Simulation summary

3C-SiC, Cu_Si, neutral, 3 unpaired electrons, 1e20 defects/cm³ by HSE06 (partly with r2SCAN force constants) + T-matrix and Boltzmann transport (remark: the same calculation in r2SCAN missed its lab check; leaves out scattering by the defect's spin or reorientation; may not be converged in the phonon mesh; from a small supercell, whose images affect the defect strongly) => lattice thermal conductivity at 300 K with defect scattering from the mass difference only 305 W m⁻¹ K⁻¹, LTC at 300 K with the defect modelled solely by changes in interatomic force constants 315 W m⁻¹ K⁻¹